We ran RPBE//rev-vdW-DF2 on adsorbed HCOO on the rhodium (211) surface already bearing 1.7 methylcyclopentadienyl groups per square nanometer (slab area 1.78 × 10⁻¹⁴ cm² per cell) (remark: the same calculation in rev-vdW-DF2 missed its lab check on clean surfaces; the layer has a lower arrangement that the search missed; the clean surface's cell may differ in width) and found that its change in adsorption energy from the clean surface (positive if weaker) is -0.12 eV.